Computed values

[MACE-MPA-0 (machine-learned potential)] tetragonal ordered Cd0.25Zn0.75O (space group I-42m), substitutional antimony impurity at the cadmium site, 1 out of 4: energy of substitution = 1.22 eV
[optB88-vdW] monoclinic Pd2Ag5 (space group C2/m), neutral missing palladium atom, 28-site supercell: density of states within about 0.4 eV of the Fermi energy = 0.282 states/eV per atom